| compound | case | functional | remark | result |
|---|---|---|---|---|
| a 5-atom Ag cluster on Mo(110), with half a layer of O in threefold hollows (2×1) | unreacted with the surface | DFT-PBEsol | the same calculation in r2SCAN+rVV10 missed its lab check; a larger cell may hold a lower, longer shape; the flat form isn't level | energy of the heaped or upright form less the flat-lying form -0.12 eV |
| clean bixbyite Y2O3(111) surface | surface Y atom (bonded to 5 O, and to Cl of the adsorbate; 0.9 Å below the adsorbate-free surface's top heavy atom; one of 3 alike) beside reacted HCl (split into Cl (on Y) and H (on O)), areal coverage of 0.52 per square nanometer | r2SCAN ΔSCF on r2SCAN+rVV10 geometries | its lab check passed, but had no case like this; other products may be lower; less sure for a transition metal in a compound | core-level Y 3d5/2 binding-energy shift (relative to the substrate's own line) 0.33 eV; initial-state part of the Y 3d5/2 shift (relative to the substrate's own line) 0.24 eV; final-state (screening) part of the Y 3d5/2 shift (relative to the substrate's own line) 0.09 eV |
| amorphous In-Zn-O with In:Zn = 5:1 | In atom (bonded to 5 O; 3.40 Å from the defect) at an O vacancy (charge 0; the missing O was bonded to 2 In and 1 Zn; nearest metals In at 1.2 Å, In at 2.1 Å, Zn at 2.2 Å, Zn at 3.1 Å and In at 3.4 Å) | LAK on r2SCAN geometries | such values missed their lab check, which had only other elements; a learned potential made the glass | quadrupole coupling C_Q of ¹¹⁵In 311 MHz |
| restructured variant of non-crystalline Si3N4 carrying both NH and F | one impact of a neutral 50 eV Ar atom, incident at 75° from the normal, on a line that passes 1.95 Å from F 0.4 Å below the top and 1.99 Å from H 0.7 Å above the top, slab at 0 K | r2SCAN molecular dynamics | one trajectory, not a mean; a learned potential made the glass | greatest recoil energy of any of the slab's N atoms 0.67 eV; greatest recoil energy of any of the slab's F atoms 3.93 eV; greatest recoil energy of any of the slab's H atoms 0.07 eV |
| aqueous oxidation of the Si-Sb bond of SiH2(OH)-SbH2 (a cluster model of antimony-doped silicon) by H2O2 with NH3 | 3 extra explicit H2O, preassociated etchant at 1 mol/L, multistep oxidation | ωB97M-V/SMD//B3LYP-D4 | this method missed its lab check; in ωB97M-V/SMD it lies below a neighboring minimum, so is no barrier from that side | Gibbs energy of the second transition state relative to the separated reactants (Si-Sb breaks, 25 °C) 22.5 kJ/mol |
| the gas-phase ligand exchange Pt(CH3)3Cp + Zn(C2H5)2 → Pt(C2H5)(CH3)2Cp + Zn(C2H5)(CH3) | - | PW6B95-D3(BJ)//ωB97X-D3(BJ) | not checked against measurements; DFT didn't confirm the whole path; part of the path wasn't followed, so the barrier may be higher | transition-state enthalpy at 298 K (relative to the separated reactants, singlet path, step 2 of 2) 99.3 kJ/mol |
| La2Hf2O7 in the amorphous state | reaction La-O + HF → La-F + H-O of one molecule with one La-O bond, 3 typical bonds, averaged | r2SCAN on r2SCAN+rVV10 geometries | the same calculation in r2SCAN+rVV10 missed its lab check on reaction energies; a learned potential made the glass; the search is unsure in glasses with a metal; at some sites the attacked bond doesn't fully break | reaction energy (from the free gas and the empty glass, negative if favourable) -0.68 eV |
| rock salt MgO | Ga(Mg)–Ti(Mg), charge 0, spin 1/2, about C2v symmetry, nucleus: Ti with 6 O at 2.05 to 2.34 Å, part of the defect and with the most spin | r2SCAN on HSE06 geometries | transition-metal guests' couplings missed their lab check; this charge is never the stable one; much of the isotropic part may be the PAW potential's error; the orbital term is left out, and may be large; in a test radical the isotropic part was over 25% off the all-electron value | isotropic ⁴⁷Ti hyperfine coupling a 9.16 MHz |
| otherwise H-saturated Si(110) | reaction I* + H* → HI(g) (recombinative desorption) at two top atoms that face each other across a trough (Si-I and Si-H), in-plane supercell area 1.25 nm² | r2SCAN+rVV10 | this method missed its lab check on barriers; no saddle was found | activation barrier 3.17 eV |
| gas-phase dissociative ionization e⁻ + SiMe2Ph → SiMe2 + Ph⁺ + 2 e⁻ | - | CCSD(T)//ωB97X-D3(BJ) | not checked against measurements | thermochemical threshold energy at 0 K 11.43 eV |
| tetragonal polymorph of Hf0.5Zr0.5O2 (P42/nmc) with 3.12% of its cation sites taken by Ga and 3.12% by P | zero external stress, random alloy modelled by one Hf15Zr15GaPO64 SQS | r2SCAN+rVV10 | - | effective coordination number of Ga 4.7; mean bond length of Ga 1.952 Å; effective coordination number of Hf 6.4; mean bond length of Hf 2.125 Å; effective coordination number of Zr 6.6; mean bond length of Zr 2.142 Å |
| amorphous multicomponent oxide with In, Ga and Zn cations in a mole ratio of 1:1:4 | O atom (bonded to 1 In, 1 Ga and 1 Zn; 2.79 Å from the defect) at an O vacancy with one H 3.0 Å away (charge -1; as H on metal; the missing O was bonded to 1 In and 2 Zn; the metals nearest to the vacant site are In at 1.5 Å, Zn at 1.7 Å, Zn at 2.6 Å, Ga at 3.1 Å and Zn at 3.1 Å) | HSE06 on r2SCAN geometries | such values missed their lab check; a learned potential made the glass; metals trap two of the electrons, and in HSE06 such forms are almost never as stable as charge +1 | quadrupole coupling C_Q of ¹⁷O 4.30 MHz |